DFT results

According to r²SCAN+rVV10, Er15Ga2Si14 (Immm) has a shear modulus of 72 GPa and a modulus of elasticity of 175 GPa.
According to DFT (r2SCAN), orthorhombic Al₂GeMgN₄ (Cmc2₁, #36) has an incompressibility of 187 GPa.
At the DFT (r2SCAN) level, tetragonal Ca₂CuN₂ (I4/mmm, #139) (remark: the magnetic order is undecided) shows a largest atomic magnetic moment of 0.27 μB, a J_s of 0.15 T, a magnitude of the spin polarisation of the Fermi-level density of states of 80 % and an energy of the lowest non-ferromagnetic order relative to the ferromagnetic state of 1 meV per magnetic atom.
According to DFT (r2SCAN), tetragonal thallium monoselenide (I4/mmm, #139) has a square root of the Fermi-surface average of v_F² of 10.34 10⁵ m/s, a Drude plasma frequency for E ∥ a of 7.21 eV, a plasma frequency ω_p along b of 7.21 eV and an intraband plasma frequency for c-axis polarisation of 2.88 eV.
At the DFT (r2SCAN) level, Mg3Sb2Se6 (C2/m) shows an incompressibility of 43 GPa.
At the DFT (LDA) level, rhombohedral GeInTe₂ (R3̄m, #166) shows a volume of 27 Å^3/atom.
At the DFT-PBEsol level, trigonal C₂Mo₂Ti (P3̄m1, #164) shows a volume of 11 Å^3/atom.
At the DFT (r2SCAN) level, hexagonal AgCK₃O₃ (P6₃/mmc, #194) shows an incompressibility of 15 GPa.
According to DFT (r2SCAN), monoclinic CoO₆Pt₃ (P2₁/m, #11) has a D_calc of 10.58 g cm⁻³, an energy relative to the most stable decomposition products of 127 meV per atom, a cohesion energy of 4.56 eV per atom and a density of states at the Fermi level of 0.06 per eV per atom.
At the hybrid DFT (HSE06) level, In2SnS (I-42d) shows a volume of 31 Å^3/atom.
According to Boltzmann equation in PET-MAD, on a structure that the potential relaxed and DFT didn't, orthorhombic CuInSSe (Pmm2, #25) (temperature: 300) has a relative coherence contribution to the lattice thermal conductivity at 300 K (BTE, machine-learned potential) of 1.00 %, a four-phonon scattering rate normalized to the total rate for heat-carrying phonons at 300 K (BTE with MLP force constants) of 27.0 %, a cutoff MFP giving half of the total lattice thermal conductivity at 300 K by the BTE with a machine-learned force field of 185.1 nm, a κ_ph(300 K) along a from Boltzmann transport with a machine-learned force field of 8.06 W m-1 K-1, a κ_ph,b (300 K, MLIP + BTE) of 6.95 W m-1 K-1 and a c-axis lattice thermal conductivity at 300 K from the Boltzmann transport equation with a machine-learned potential of 5.52 W m-1 K-1.
According to DFT (r2SCAN), rhombohedral Ba₄IrO₆ (R3̄c, #167) has a largest atomic magnetic moment of 0.46 μB, a J_s of 0.00 T and an energy of the lowest non-ferromagnetic order relative to the ferromagnetic state of -3 meV per magnetic atom.
According to DFT (r2SCAN), a cubic LaPd(110) slab (Pm3̄m, #221) has a surface energy per unit area of 0.8 J m⁻².
At the r²SCAN+U level, cubic F₆LiMoTl₂ (Fm3̄m, #225) shows a shear modulus of 18 GPa and a modulus of elasticity of 49 GPa.
According to DFT (r2SCAN), hexagonal Mg₂Pd (P6₂22, #180) has a spectral width of the hyperbolic region of 0.00 eV, a C* of 4, a color coordinate L* of 83, a CIE a* of 0.00, a b* component in CIE L*a*b* color space of 4 and a minimum plasma frequency over polarization directions of 5.91 eV.
At the DFT (r2SCAN) level, tetragonal Be₄Co (I4/m, #87) shows a D_calc of 3.88 g cm⁻³, a cohesion energy of 4.14 eV per atom and a density of states at the Fermi level of 0.235 per eV per atom.